Calculated properties

GaAs (F-43m), ordered alloy formed by replacing 1 out of every 8 As atoms with P, charge-neutral Ga₈As₇P cell with F-43m symmetry, sheared on the (111) plane in the [11-2] direction, remaining stresses relaxed to zero by DFT-r2SCAN -> Ga-As bond length (most elongated bond of this type) under a shear strain of 17.5% 2.494 Å, Ga-As bond length (most elongated bond of this type) under a shear strain of 21% 2.505 Å, Ga-As bond length (most elongated bond of this type) under a shear strain of 24.5% 2.520 Å, Ga-As bond length (most elongated bond of this type) under a shear strain of 28% 2.535 Å, Ga-As bond length (most elongated bond of this type) under a shear strain of 31.5% 2.553 Å, Ga-As bond length (most elongated bond of this type) under a shear strain of 35% 2.569 Å
bare Pt(111) surface, C atom (bonded to 2 O and C) of intact adsorbed acetic acid, adsorbed at a surface density of 0.94 × 10¹⁴ per cm² by r2SCAN on r2SCAN+rVV10 geometries -> Bader atomic charge q(C) in the electronic ground state 1.59 e, C Bader charge (core-hole state, incl. hole charge) 0.38 e, core-hole-induced increase in the adsorbate's Bader electron count (overestimates CT) 0.82
free-OH-terminated a-SiO₂ with 4.1 HCl/nm² adsorbed (rearranged structure), 1.45 nm² surface cell by r2SCAN+rVV10 (remark: a rebuilt layer, which a real surface needn't reach; one patch of a glass that a learned potential made) -> number of back bonds broken in the simulation cell 8
amorphous oxide with a metal composition of In:Ga:Zn = 2:3:1, Ga atom (bonded to 4 O; 3.75 Å from the defect) at an O vacancy (charge +2; the missing O was bonded to 2 Ga and 1 Zn; nearest metals Ga at 1.7 Å, Ga at 2.3 Å, Zn at 2.5 Å, Ga at 3.4 Å and Zn at 3.7 Å) by DFT-r2SCAN (remark: not checked against measurements; a learned potential made the glass; includes a lasting rearrangement of the glass; without the cell's charged background, about 0.2 eV higher per unit of positive charge; with the core hole its sign may differ) -> Ga 1s binding energy shift in the initial-state approximation, relative to the Ga mean in the pristine film 0.13 eV, Ga 1s BE shift (initial state only, same atom, defective minus pristine) 0.03 eV
amorphous oxide with a metal composition of In:Ga:Zn = 1:4:1, O atom (bonded to 2 Ga and 1 Zn at 1.82 to 2.02 Å), defect-free, melt-quenched sample 7 by HSE06 on r2SCAN geometries (remark: such values missed their lab check; a learned potential made the glass) -> oxygen-17 quadrupolar coupling C_Q 6.47 MHz
CuAu-ordered AlGaAs₂ (P-4m2), iron replacing aluminum (Fe_Al), ordered structure, atoms exchanged with the bulk elements by rev-vdW-DF2 with HSE06 band edges (remark: not checked against measurements) -> defect formation energy at mid-gap 2.18 eV, favored charge state for the Fermi level at the gap center -1 e
initially bare cubic TaN(100), after adsorbing 7.8 O per nm², 0.77 nm² cell by r2SCAN+rVV10 (remark: a rebuilt layer, which a real surface needn't reach; r2SCAN+rVV10's magnetism here may be an artefact; the starting surface has a lower form) -> average Bader charge before modification on lifted surface Ta bonded to 4 added O 1.90 e, average Bader charge after modification on lifted surface Ta bonded to 4 added O 2.78 e, mean d(Ta–N) of intact back bonds before modification (lifted surface Ta bearing 4 added O) 2.220 Å, ⟨d(Ta–N)⟩ after modification (unbroken back bonds, lifted surface Ta bound to 4 added O) 1.908 Å
C (Fd-3m), Al_C at the 90° Shockley partial, Burgers vector 1/6⟨112⟩, line along ⟨110⟩, glide plane (111), core structure: glide set, with the double-period reconstruction, one defect per 10.1 Å of line by DFT-r2SCAN (remark: this method missed its lab check in Si) -> defect–dislocation binding energy at EF = EV + 0.01 eV, positive for attraction 3.53 eV, defect–dislocation binding energy at EF = EV + 3.88 eV, positive for attraction 3.46 eV